* o-HfO2 in Pca21, #29, Mg–Ta complex (Mg_Hf–Ta_Hf), charge 0, spin 1/2, about C1 symmetry, nucleus: Hf with 7 O at 2.01 to 2.24 Å, 2.24 Å from the atom with the most spin: PBEsol on HSE06 geometries (remark: this charge is never the stable one; the electron may be partly the host's own) net spin on the atom (in its Voronoi cell) -0.010 electrons
* zinc-blende SiC, Au incorporated on the Si sublattice (Au_Si), 3C polytype, charge +2, spin 1/2, about C3v symmetry, nucleus: Si with 4 C at 1.87 to 1.88 Å, 1.88 Å from the atom with the most spin, mean of 3 alike: PBEsol on HSE06 geometries net spin on the atom (in its Voronoi cell) 0.010 electrons